Simulation summary

| Formula | Symmetry | Functional | Bulk modulus B [GPa] |
|---|---|---|---|
| Ca2Sb2O5 | P2_1/m | r2SCAN | 34 |
| Sc4Cs2O7 | P-31m | r2SCAN+rVV10 | 115 |
| TaZrMgLiN4 | C2 | r2SCAN | 168 |
| Au2Zr3LiN | Fd-3m | r2SCAN | 140 |
| Cu2Co7FeTe2 | P-3m1 | r2SCAN | 56 |
| Cu2NiGe | Pmmn | LDA | 190 |
| Au5La | P6/mmm | r2SCAN | 120 |
| Mo6LaLiSe6S2 | P1 | r2SCAN+rVV10 | 83 |
| Sc3Y2Si4 | Pnma | LDA | 102 |
| Cu5NiGe2 | P4/mmm | r2SCAN | 156 |
| VHgAgO4 | P2_1/c | r2SCAN | 61 |
| Be2SrN2 | I4/mcm | r2SCAN | 113 |
| ordered NiGe0.75Si0.25 | P2_1/m | r2SCAN+rVV10 | 162 |
| TlIn2Ga2O10As | R-3 | r2SCAN+rVV10 | 158 |
| Os2MgCa3NaSi2 | P4/nmm | r2SCAN+rVV10 | 32 |
| Co3Rh8Ge4 | P4/mmm | r2SCAN | 216 |
| CuMnVO4 | Cmcm | r2SCAN | 122 |
| Cu2Pt13Ni3 | P31m | r2SCAN | 242 |
| K5As4 | C2/m | PBEsol | 19 |
| ordered Hg0.8Cd0.2Te | Ima2 | r2SCAN+rVV10 | 17 |
| SmRu2P2 | I4/mmm | r2SCAN | 153 |
| Au3CuY2Ca2Si4 | P-3m1 | r2SCAN | 86 |
| V2Hf2Si3 | P2_1/c | r2SCAN | 175 |
| Na9CaZr24N36 | P2/m | r2SCAN | 133 |